Crystal, Space group, Functional, Remark, Mixing energy relative to Cs2NaLiTe2 and Cs2NaLiSe2 in the P-4m2 structure [meV per atom]
Cs2NaLiTeSe, I212121, r²SCAN+D3(BJ), doubtful: it includes the strain energy of another functional's geometry, 12.18